| crystal | symmetry | system | method | remark | result |
|---|---|---|---|---|---|
| titanium silicide (TiSi2) | #70 | point defect Mo_Si, with a the shortest axis and c the longest | r2SCAN + defect scattering theory | not checked against measurements | residual resistivity in the dilute limit (averaged over directions) 29.1 μΩ cm per at.%; residual resistivity in the dilute limit (along a) 28.5 μΩ cm per at.%; residual resistivity in the dilute limit (along b) 27.3 μΩ cm per at.%; residual resistivity in the dilute limit (along c) 31.6 μΩ cm per at.% |
| zirconium silicide (ZrSi2) | #63 | point defect V_Zr | PBEsol + defect scattering theory | not checked against measurements | residual resistivity in the dilute limit (averaged over directions) 43.4 μΩ cm per at.% |